| formula | space group | system | method | remark | result |
|---|---|---|---|---|---|
| niobium disulfide | P42/mnm, #136 | (100) slab, d_slab = 12.0 Å | PBEsol | - | electronic DOS in a window of about ±0.2 eV centered on the Fermi energy 0.729 states/eV per atom |
| tetragonal tungsten disilicide | I4/mmm, #139 | - | LDA | - | electronic DOS in a window of about ±0.2 eV centered on the Fermi energy 0.093 states/eV per atom |
| Fe2PtNi | C2/m, #12 | (010) slab, d_slab = 8.0 Å | PBE | - | electronic DOS in a window of about ±0.2 eV centered on the Fermi energy 0.964 states/eV per atom; spin polarization around the Fermi energy -68.17 %; maximum atom-resolved spin moment 3.017 Bohr magnetons |
| Cu2TlTe2 | I4/mmm, #139 | (100) slab, d_slab = 3.9 Å | PBEsol | - | electronic DOS in a window of about ±0.2 eV centered on the Fermi energy 0.471 states/eV per atom |
| MoSi | P213 | (001) surface, 7.3 Å film | r2SCAN | - | electronic DOS in a window of about ±0.2 eV centered on the Fermi energy 0.678 states/eV per atom |
| PtNi2Al3 | Cmmm, #65 | (100) slab, d_slab = 8.3 Å | LDA (VWN) | - | electronic DOS in a window of about ±0.2 eV centered on the Fermi energy 0.439 states/eV per atom |
| rhodium | - | film, in (11-20) orientation,, approximately 8 Å thick, with Co on the outermost Rh sites | PBEsol | - | electronic DOS in a window of about ±0.2 eV centered on the Fermi energy 1.895 states/eV per atom; spin polarization around the Fermi energy -22.43 %; maximum atom-resolved spin moment 2.116 Bohr magnetons |
| MnCo2Si | - | (110) film, about 8 Å thick, with Rh for the outermost Co | optB86b-vdW | - | electronic DOS in a window of about ±0.2 eV centered on the Fermi energy 0.554 states/eV per atom; spin polarization around the Fermi energy 10.33 %; maximum atom-resolved spin moment 3.556 Bohr magnetons |
| WMoSi4 | Cmmm, #65 | (010) slab, d_slab = 15.8 Å | PBE | - | electronic DOS in a window of about ±0.2 eV centered on the Fermi energy 0.321 states/eV per atom |
| Hf2S2SeTe | Pm, #6 | 2D sheet, 2 ML | PBE+D3(BJ) | doubtful | electronic DOS in a window of about ±0.2 eV centered on the Fermi energy 0.103 states/eV per atom |
| tetragonal diplatinum silicide | - | (101) slab, d_slab = 9.9 Å | PBE | - | electronic DOS in a window of about ±0.2 eV centered on the Fermi energy 0.308 states/eV per atom |
| CoPt | - | (11-20) film, about 8 Å thick ({110} on the underlying cubic axes), with Ir for the outermost Co | vdW-DF-cx | - | electronic DOS in a window of about ±0.2 eV centered on the Fermi energy 1.405 states/eV per atom; spin polarization around the Fermi energy -26.95 %; maximum atom-resolved spin moment 1.813 Bohr magnetons |
| MoNi | - | film, in (001) orientation,, ~11 Å slab cut parallel to {001} of the tetragonal parent structure, with Mn occupying the outermost Mo sites | WC | - | electronic DOS in a window of about ±0.2 eV centered on the Fermi energy 1.177 states/eV per atom; spin polarization around the Fermi energy -11.54 %; maximum atom-resolved spin moment 3.848 Bohr magnetons |
| ZrTi2N3 | Immm, #71 | - | LDA | - | electronic DOS in a window of about ±0.2 eV centered on the Fermi energy 0.416 states/eV per atom |
| NaSn2As2 | R-3m | - | PBE | - | electronic DOS in a window of about ±0.2 eV centered on the Fermi energy 0.324 states/eV per atom |
| AlIn3Sb2Bi2 | Fmm2, #42 | 2D sheet, 2 ML | PBE+D3(BJ) | doubtful | electronic DOS in a window of about ±0.2 eV centered on the Fermi energy 0.169 states/eV per atom |